FeS2O8 (C2/m) / r²SCAN+SOC / local orbital moment on Fe with [0.47 0 1] as the spin quantisation axis: 0.008 Bohr magnetons / Fe orbital magnetic moment (spin quantization axis along b): 0.019 Bohr magnetons
TiCoRhZn (F-43m) / r²SCAN+SOC / Co orbital magnetic moment (spin quantization axis along b): 0.032 Bohr magnetons / Rh orbital magnetic moment (spin quantization axis along b): 0.005 Bohr magnetons / cobalt orbital moment m_orb for S ∥ a: 0.034 Bohr magnetons
NiFeZr (Imma) / r²SCAN+SOC / local orbital moment on Zr with [0 1 −0.28] as the spin quantisation axis: -0.005 Bohr magnetons / local orbital moment on Fe with [0 1 −0.28] as the spin quantisation axis: 0.051 Bohr magnetons / local orbital moment on Ni with [0 1 −0.28] as the spin quantisation axis: 0.035 Bohr magnetons / local orbital moment on Zr with [0 0.56 1] as the spin quantisation axis: -0.005 Bohr magnetons / local orbital moment on Fe with [0 0.56 1] as the spin quantisation axis: 0.053 Bohr magnetons / local orbital moment on Ni with [0 0.56 1] as the spin quantisation axis: 0.037 Bohr magnetons
Ti4CrSe8 (R-3m) / r²SCAN+SOC / Cr orbital magnetic moment (spin quantization axis along c): -0.014 Bohr magnetons / chromium orbital moment m_orb for S ∥ a: -0.002 Bohr magnetons
Ir3Rh2Fe3 (Pmmm) / r²SCAN+SOC / Rh orbital magnetic moment (spin quantization axis along b): 0.012 Bohr magnetons
CuRhNi2 (I4/mmm) / r²SCAN+SOC / Rh orbital magnetic moment (spin quantization axis along c): 0.057 Bohr magnetons / Cu orbital magnetic moment (spin quantization axis along c): 0.006 Bohr magnetons / rhodium orbital moment m_orb for S ∥ a: 0.057 Bohr magnetons
InAu4Mn (P4/mmm) / r²SCAN+SOC / Mn orbital magnetic moment (spin quantization axis along c): 0.012 Bohr magnetons / manganese orbital moment m_orb for S ∥ a: 0.001 Bohr magnetons
Gd(NO3)3·6H2O (P-1) / r²SCAN+SOC / local orbital moment on Gd with [0.18 −0.04 1] as the spin quantisation axis: 0.014 Bohr magnetons / local orbital moment on Gd with [1 −0.43 0.05] as the spin quantisation axis: 0.014 Bohr magnetons